Simulation summary

With r2SCAN on HSE06 geometries, we obtain for hafnium-site scandium next to hafnium-site silicon (ScHf–SiHf) in o-hafnium dioxide [No. 29] (charge 0, spin 1/2, about C1 symmetry, nucleus: Hf with 7 O at 2.03 to 2.29 Å, 4.77 Å from the atom with the most spin) (remark: a lower, rearranged state exists; the electron may be partly the host's own; the isotropic part lacks core polarization) an isotropic component of the ¹⁷⁷Hf hyperfine tensor of 2.11 MHz and a dipolar ¹⁷⁷Hf hyperfine coupling constant T (A∥ = a_iso + 2T) of 0.38 MHz.